Computed values

Crystal & Space group & System & Theory & Remark & Result \\
\hline
aqueous conversion of [In(NO3)3(H2O)3] (octahedral, singlet, ligand bound by 3 O) to [In(NO3)3(H2O)2] (pentagonal bipyramidal, singlet, ligand bound by 5 O) & - & balanced by liquid water; ligand, in any protonation state: nitrate & ωB97M-V/SMD//B3LYP-D4 with 12 explicit outer waters and a learned potential's vibrations & not checked against measurements; unsure by about 10 kJ/mol; a species may have a lower form & standard Gibbs energy change at 25 °C 15.0 kJ/mol \\
gas-phase ion-pair formation e⁻ + SiMe3(OH) → SiMe2(OH)⁺ + CH3⁻ + e⁻ & - & - & ωB97M-V//ωB97X-D3(BJ) & not checked against measurements & thermochemical threshold energy at 0 K 10.01 eV \\
gas-phase dissociation TaEtCl2 → TaEtCl + Cl & - & - & B2GP-PLYP-D3(BJ)//ωB97X-D3(BJ) & not checked against measurements; a ground state's spin is unsure & bond dissociation energy at 0 K 4.76 eV \\
one Cl-for-Si substitution 1.4 Å deep in NiSi$_2$(111) with Si termination & - & Cl moves off-site on relaxation & rev-vdW-DF2 & metastable, as the impurity lies over 1 eV lower away from the site & height of Cl above the clean surface's top atoms -0.33 Å; displacement of Cl from the lattice site 1.11 Å; distance from Cl to the nearest Ni 2.30 Å; distance from Cl to the nearest Si 2.60 Å; Bader charge of Cl -0.57 e; largest displacement of a host atom 0.40 Å \\
encounter complex in the gas-phase protolytic reaction of CuI with HCOOH yielding Cu(HCOO) and HI & - & singlet state & PW6B95-D3(BJ)//ωB97X-D3(BJ) & not checked against measurements & enthalpy at 298 K relative to the separated reactants -105.4 kJ/mol \\
Si & - & Sn$_{Si}$-N$_{Si}$ pair, charge 0, spin 1/2, about C3v symmetry, nucleus: Si with 4 Si at 2.35 to 2.36 Å, 7.78 Å from the atom with the most spin, mean of 3 alike & PBEsol on HSE06 geometries & the isotropic part lacks core polarization & isotropic ²⁹Si hyperfine coupling a -6.65 MHz; axial ²⁹Si hyperfine coupling b (A∥ = a + 2b) -0.61 MHz \\
gas-phase reaction Ru(tBu-amd)2(CO)2 + H2 → RuH(tBu-amd)(CO)2 + HtBu-amd & - & tBu-amd: N,N'-di-tert-butylacetamidinato & PBE0-D3(BJ) & not checked against measurements; oxidative addition wasn't searched & activation enthalpy at 298 K (one step, from separated reactants) 135.7 kJ/mol; activation entropy at 298 K and 1 bar (one step, from separated reactants) -121 J/(mol K) \\
Ru(cyclo[C(CHCH3)CHCHCHCH])(EtCp) adsorbed on Ru(10-11) & - & - & optB88-vdW//rev-vdW-DF2 & the same calculation in rev-vdW-DF2 missed its lab check & formation energy (against Ru(s), CH4(g) and H2(g)) 10.35 eV \\
Li2Pt & P6/mmm & - & HSE06 & not checked against measurements; the lattice has imaginary phonons at 295 K in one or more functionals & product ρλ of resistivity and mean free path (constant mean free path, along a) 25.6 ×10⁻¹⁶ Ω m²; product ρλ of resistivity and mean free path (constant mean free path, along c) 6.80 ×10⁻¹⁶ Ω m²; product ρλ of resistivity and mean free path (constant mean free path, averaged over directions) 13.3 ×10⁻¹⁶ Ω m² \\
magnesium-doped wurtzite ZnO (16.7% of cation sites) & - & (0001) film, -3% epitaxial strain, one Zn$_{40}$Mg$_8$O$_{48}$ SQS supercell, single-domain state & LDA & the same calculation in r2SCAN+rVV10 missed its lab check & piezoelectric constant d33,f of a clamped film (along its normal) 3.48 pm/V \\
decomposition of chemisorbed or physisorbed HfBr$_3$ to surface-bound HfBr$_2$ and Br on Hf/N-terminated HfN(100) & - & - & rev-vdW-DF2 & this method missed its lab check; the program warned about an electronic state & activation barrier from the adsorbed reactant 0.28 eV \\
Ruddlesden-Popper Sr4Ti3O10 & - & (001) film at +3% biaxial strain, space group Aea2 & r²SCAN+rVV10 & not checked against measurements; the Ruddlesden-Popper cell can't hold tilts that may lower it & mean bond length of Sr 2.709 Å; shortest bond of Sr 2.451 Å; effective coordination number of Sr 9.6; largest displacement of Sr from its ideal site 0.15 Å; mean bond length of Ti 1.946 Å; shortest bond of Ti 1.871 Å \\
Cu$_2$O(100) with bridging OH at an areal density of 5.6/nm², standing in for copper's native oxide & - & reaction Si(nPr)(OMe)3 → Si(nPr)(OMe)2* + OMe* (Si(nPr)(OMe)3 = trimethoxy(propyl)silane), lateral cell area: 1.43 nm² & r²SCAN+rVV10 & this method missed its lab check on barriers; a lower path may exist & activation barrier (from the adsorbed state) 1.05 eV; transition-state energy (relative to the separated reactants) -0.08 eV \\
rutile TiO$_2$ with 1 O replaced by N and 1 by F in a supercell of 16 formula units & - & lowest arrangement found, stress-free, space group Fmm2, the ideal rutile cell's axes a ≤ b & r²SCAN+rVV10 & not checked against measurements; functionals disagree on how polar it is; undoped rutile TiO2 comes out much too soft; includes local shifts around the defects & mean polar displacement of Ti along a 0.008 Å; mean polar displacement of Ti along b 0.008 Å; mean polar displacement of Ti along c 0.000 Å \\
the coincidence interface of Al(111) with Ti(0001) & - & matched at 13:12 surface cells, rotated by 16.1°, Ti strained by 0.2% and 0.2% & r2SCAN & an idealized interface; a lower structure may exist; the misfit has moved into the conductor & lowest formation energy of an interfacial Al vacancy (against bulk Al) 0.53 eV; lowest formation energy of an interfacial Al interstitial (against bulk Al) 0.1 eV \\
oxygen vacancy in 10:1:1 amorphous In-Ga-Zn oxide (In:Ga:Zn cation ratio) & - & sample-averaged & HSE06 (relaxed in HSE06) & a learned potential made the glass; not checked against measurements; the RPA puts such levels lower in energy; some of its traps are shallow in r2SCAN, and may ionise in a larger cell & transition level below conduction band (+2/0, between each charge's most stable site) -0.52 eV \\